First-principles data

Crystal  Space group  Case  Functional  Remark  Result  observed
hexagonal zirconium ruthenium silicide ZrRuSi  P-62m  under an applied pressure of 12 GPa  DFT (LDA)  doubtful  density of electronic states g(E) within roughly 0.2 eV on either side of the Fermi level 0.429 states/eV per atom  -
tetragonal intermetallic CaZn2Pb2  P4/nmm  -  LDA (VWN)  -  theoretical band gap 0.00 eV  -
tetragonal hafnium tantalum niobium carbide Hf2TaNbC4  I4/mmm  -  DFT-PBE  -  density 11.91 g/cm^3; ⟨d_NN⟩ 2.258 Å; lattice parameter a 4.556 Å; c 18.25 Å  -
monoclinic HZO  C2/m  (010)-plane biaxial strain: +1%  DFT-PBE  -  harmonic mean of the directional hole effective masses 0.717 m0; total energy per atom referenced to zero strain 2.566 meV atom⁻¹; mean in-plane stress σ_∥ (positive = tensile) 3.872 GPa  -
HfSi  Cmmm  -  DFT-PBEsol  -  min. optical phonon freq. at Γ (imag. as negative) 97.02 cm-1  -
tetragonal silver indium selenide  I4_1/amd  -  DFT (LDA)  -  formation energy per atom -0.33 eV per atom  AgInSe2 (I-42d): formation enthalpy = -241.8 kJ/mol
tetragonal barium tin lead oxide Ba2SnPbO6  P4/mmm  under an applied pressure of 4 GPa  DFT-r2SCAN  doubtful  density of electronic states g(E) within roughly 0.2 eV on either side of the Fermi level 0.010 states/eV per atom  -
trigonal hafnium titanium nitride HfTi2N3  P-3m1  -1.5% [0001] uniaxial strain, lateral dimensions fixed  DFT-PBEsol  -  theoretical band gap 0.00 eV  -
WMoTe4  -  sheet, -2% biaxial strain in its plane  DFT-PBEsol  doubtful  electron effective mass m* 1.02 m0  -
orthorhombic manganese cobalt boride MnCoB2  Pmn2_1  -  PET-OMat-S (machine-learned potential)  -  incompressibility 275 GPa  -
CrNbC2  R-3m  -  rSCAN  -  theoretical band gap 0.00 eV  -
HfTi4N5  Immm  at 4 GPa  DFT-PBEsol  -  density of electronic states g(E) within roughly 0.2 eV on either side of the Fermi level 0.403 states/eV per atom  -
orthorhombic gallium aluminum arsenide GaAl3As4  Amm2  -  CHGNet 0.3.0 (machine-learned potential)  -  cell volume per atom 23.6 Å^3/atom  -
hexagonal indium carbide InC6  P6/mmm  -  DFT (LDA)  -  density of electronic states g(E) within roughly 0.2 eV on either side of the Fermi level 0.249 states/eV per atom  -
tetragonal strontium zirconium niobium oxide Sr2ZrNbO6  P4/mmm  -  DFT-PBE  -  density 5.409 g/cm^3; ⟨d_NN⟩ 2.213 Å; lattice parameter a 4.118 Å; c 8.243 Å; mean distance between the niobium site and the 6 closest atoms 2.044 Å  -
hexagonal niobium phosphide  P-6m2  (10-10)-plane biaxial strain: -1.5%  optB88-vdW  -  min. optical phonon freq. at Γ (imag. as negative) 333.6 cm-1  -